When Li$_{10}$O$_{7}$Zn$_{2}$ (P$\bar{1}$, no. 2) is calculated with r²SCAN, the formation enthalpy is -1.9 eV/atom.
When LiNSn (P6$_{3}$mc, no. 186) is calculated with optB86b-vdW, the formation enthalpy is -0.3 eV/atom.
We ran r²SCAN on Cr$_{2}$Li$_{3}$O$_{5}$ (C2, no. 5) and found that its formation enthalpy is -2.3 eV/atom.
When BK$_{3}$P$_{2}$ (C2/c, no. 15) is calculated with HSE, the formation enthalpy is -0.4 eV/atom.
We ran r²SCAN on Li$_{3}$P$_{2}$Sn (P$\bar{3}$m1, no. 164) and found that its formation enthalpy is -0.4 eV/atom.
When H$_{3}$Mo$_{2}$Ru$_{6}$ (P$\bar{3}$m1, no. 164) is calculated with GGA-PBE, the formation enthalpy is -0.1 eV/atom.
When As$_{2}$MnSr (Pnma, no. 62) is calculated with r²SCAN, the formation enthalpy is -0.9 eV/atom.
We ran HSE on CaBe4CdAs4 (P-3m1) and found that its formation enthalpy is -0.4 eV/atom.